Simulation summary

1. TeSeO6 [R32, No. 155], periodic 2/2 multilayer: PBEsol hole effective mass (harmonic mean over directions) 3.021 m_0, modulus of rigidity (Hill average) 110.5 GPa, E_VRH 249.4 GPa, Poisson's ratio from the Hill-averaged bulk and shear moduli 0.128, vL (polycrystal) 6.633 km s⁻¹, vt (polycrystal) 4.332 km s⁻¹
2. PbGe4S2Se3 [R3m]: PBEsol lowest Γ-point phonon frequency excluding acoustic modes (imaginary reported as negative) 25.73 1/cm